DFT results

[r2SCAN meta-GGA] amorphous InGaZnO4 with a low mass density of 5.24 g cm⁻³, Ga atom (neighbours O at 1.85, 1.86, 1.86 and 1.94 Å; nearest metal Ga at 3.03 Å; 6.12 Å from the defect) at an O vacancy holding one H (charge 0; as H on metal; the missing O was bonded to 2 Ga and 1 Zn; nearest metals Ga at 1.7 Å, Ga at 1.8 Å, Zn at 3.1 Å, Zn at 3.4 Å and In at 3.8 Å) (remark: a learned potential made the glass; this form is never the stable one in HSE06): Ns↑ − Ns↓ in the atom's PAW sphere = 0.002 electrons, p-projected spin density integrated over the atomic PAW sphere = 0.003 electrons, net spin of d character in the atom's projector augmented-wave sphere = 0.001 electrons
[r2SCAN meta-GGA] non-crystalline In–Ga–Zn oxide with [In]:[Ga]:[Zn] = 1:2:1, In atom (neighbours O at 2.09, 2.14, 2.17, 2.18, 2.20 and 2.27 Å; nearest metal Zn at 3.03 Å; 4.89 Å from the defect) at an O vacancy (charge +1; the missing O was bonded to 1 In, 1 Ga and 1 Zn; nearest metals In at 1.9 Å, Zn at 2.0 Å, Ga at 2.7 Å, Zn at 3.4 Å and Ga at 3.5 Å) (remark: a learned potential made the glass; it may ionize in a larger cell; this form is never the stable one in HSE06): Ns↑ − Ns↓ in the atom's PAW sphere = 0.003 electrons, p-projected spin density integrated over the atomic PAW sphere = 0.001 electrons, net spin of d character in the atom's projector augmented-wave sphere = 0.001 electrons
[LAK on r2SCAN geometries] amorphous In-Ga-Zn oxide (In:Ga:Zn = 1:3:6), In atom (neighbours O at 2.13, 2.13, 2.15, 2.16, 2.23 and 2.27 Å; nearest metal Zn at 3.07 Å; 3.29 Å from the defect) at an O vacancy holding one H (charge 0; as H on metal; the missing O was bonded to 1 Ga and 3 Zn; nearest metals Ga at 1.8 Å, Zn at 2.0 Å, Zn at 2.0 Å, Zn at 2.6 Å and In at 3.3 Å) (remark: a learned potential made the glass; this form is never the stable one in HSE06): Ns↑ − Ns↓ in the atom's PAW sphere = 0.002 electrons, p-projected spin density integrated over the atomic PAW sphere = 0.001 electrons, net spin of d character in the atom's projector augmented-wave sphere = 0.001 electrons
[HSE06 on r2SCAN geometries] Ga-Zn-O in the amorphous phase (Ga:Zn at. ratio 5:1), O atom (neighbours Ga at 1.80 Å (which has 3 O), Ga at 1.82 Å (4 O), Zn at 2.08 Å (5 O); 3.03 Å from the defect) at an O vacancy (charge +1; the missing O was bonded to 2 Ga and 1 Zn; nearest metals Ga at 1.9 Å, Ga at 1.9 Å, Zn at 2.6 Å, Ga at 3.1 Å and Ga at 3.3 Å) (remark: a learned potential made the glass; this form is never the stable one in HSE06): Ns↑ − Ns↓ in the atom's PAW sphere = 0.002 electrons, p-projected spin density integrated over the atomic PAW sphere = 0.060 electrons